Calculated properties

Compound & Symmetry & System & Method & Remark & Energy of the overall reaction per atom removed [eV] \\
\hline
surface-fluorinated α-Al2O3(0001), 10.2 F nm⁻² & - & reaction Al* + 3 F* + 3 CH3OH(g) → Al vacancy + Al(OCH3)3(g) + 3 HF(g) at a top Al atom (originally bonded to 3 F and 3 O), with surface reconstruction, 1.37 nm² surface cell & ωB97M-V//r2SCAN+rVV10 & r2SCAN+rVV10 missed its lab check on which materials etch; the starting site has a lower form; the surface has many rebuilt forms, and lower ones may exist & 6.08 \\
bulk HfF4 & C2/c & etch reaction HfF4(s) + 3 CH4(g) → HfF(CH3)3(g) + 3 HF(g) & rev-vdW-DF2//r2SCAN+rVV10 & only r2SCAN+rVV10 has a lab check's verdict & 9.03 \\
AlF3 bulk phase & R-3c & etch reaction AlF3(s) + pyridine(g) → AlF3(py)(g) (py = pyridine) & ωB97M-V//r2SCAN+rVV10 & only r2SCAN+rVV10 has a lab check's verdict & 1.33 \\
fluorinated monoclinic HfO2(-111), with 18.3 F per nm² & - & reaction Hf* + 4 F* + 2 H2(g) → Hf vacancy + HfH2F2(g) + 2 HF(g) at a top Hf atom (originally bonded to already come out onto the surface, 6.3 Å from its site, and has 6 F), in a rebuilt form of the surface, 1.31 nm² cell & ωB97M-V//r2SCAN+rVV10 & r2SCAN+rVV10 missed its lab check on which materials etch; the surface has many rebuilt forms, and lower ones may exist; the surface is metastable, as it has a lower form & 7.14 \\